First-principles data

Crystal & System & Method & Remark & Result \\
\hline
transition state for the protolysis reaction ReF6 + CH3CH(CH3)OH → Re(CH3CH(CH3)O)F5 + HF in the gas phase & via the spin-doublet route & ωB97X-D3(BJ) & - & Re-F distance (breaking bond) 2.21 Å; Re-F Mayer bond order (breaking bond) 0.45; H-O distance (breaking bond) 1.28 Å; H-O Mayer bond order (breaking bond) 0.34; Re-O distance (forming bond) 1.97 Å; Re-O Mayer bond order (forming bond) 0.87 \\
the aqueous cleavage of the Si-N bond of SiF2-NH in the ring SiF2NH(SiH2NH)3 (a cluster model of silicon nitride) by HF with H3O⁺ & 3 further explicit waters, etchant at 1 mol/L, its parts already together, associative path & r2SCAN-D4/SMD//B3LYP-D4 & this method missed its lab check; another path, with a much lower barrier, may be taken instead; ωB97M-V's Si-N barriers are far below those from measured etch rates & Gibbs energy barrier at 25 °C (largest rise from the reactants or any minimum reached first) 32.2 kJ/mol; log10 of the Eyring rate per bond in s⁻¹ (25 °C, 1 mol/L of preassociated etchant) 7.2 \\